DFT results

CdPdSn2O6 (Cmmm) (gap: HSE06, wavelength: 589, thickness: 500) was studied in r²SCAN+rVV10 with independent particles and HSE06's gap, at 589 nm, where its refractive index at 589 nm, if that lies below the direct gap equals 2.20 and its birefringence at 589 nm, if that lies below the direct gap equals 0.070.
Li3FeAl2O6 (I-42d) was studied in r²SCAN+U, where its net moment equals 0.00 μB per atom.
Within r2SCAN, Hf5C4N (Immm) is found to have a volume of 12.3 Å³ per atom.
Within r2SCAN, Ni4GeAs (Pmn21) is found to have a volume of 12.1 Å³ per atom.
Within a learned potential, on slabs that it relaxed and DFT didn't, Bi7Te5 (P-3m1) is found to have a mean surface energy of the equilibrium shape, from slabs that a learned potential relaxed and DFT didn't of 0.36 J/m², a share of the equilibrium shape on its main form of face, from slabs that a learned potential relaxed and DFT didn't of 51 %, a flatness of the equilibrium shape, from slabs that a learned potential relaxed and DFT didn't of 1.33, an elongation of the equilibrium shape, from slabs that a learned potential relaxed and DFT didn't of 1 and a sphericity of the equilibrium shape, from slabs that a learned potential relaxed and DFT didn't of 0.90.
When SrO (NaCl type, Fm-3m) is measured, the formation enthalpy is -592 kJ/mol (298 K). SrO (P63/mmc) was studied in r2SCAN, where its energy of formation equals -2.88 eV per atom.
Within r2SCAN, Sc2AsTe (R-3m) is found to have a calculated band gap of 0.00 eV.
Hf2Ta2C3 (C2/m) was studied in r2SCAN, where its density equals 13.48 g/cm³, its energy above competing phases equals 39 meV/atom, its cohesive energy equals 8.24 eV/atom and its states at Fermi level equals 0.28 per eV per atom.